- baddeleyite-type hafnium oxide, pair made of carbon incorporated on the oxygen sublattice and barium incorporated on the hafnium sublattice (C<sub>O</sub>–Ba<sub>Hf</sub>), charge +1, spin 1/2, on the O site with 3 Hf at a mean 2.08 Å, about C1 symmetry, nucleus: Ba with 8 O at 2.37 to 3.33 Å, part of the defect, 3.08 Å from the atom with the most spin: DD-PBE0 on HSE06 geometries (remark: this charge is never the stable one; the isotropic part lacks core polarization) isotropic ¹³⁷Ba hyperfine coupling a 11.9 MHz, axial ¹³⁷Ba hyperfine coupling b (A∥ = a + 2b) 5.97 MHz